Simulation summary

wurtzite GaN [P63mc], Si on N's site, charge 0, spin 1/2, about C1 symmetry, nucleus: Ga with 4 N at 1.93 to 1.95 Å, 4.99 Å from the atom with the most spin
functional: hybrid DFT (HSE06)
remark: the isotropic part lacks core polarization
isotropic hyperfine parameter a(⁶⁹Ga): 22.7 MHz
⁶⁹Ga anisotropic hyperfine parameter b (A∥ = a + 2b): 3.50 MHz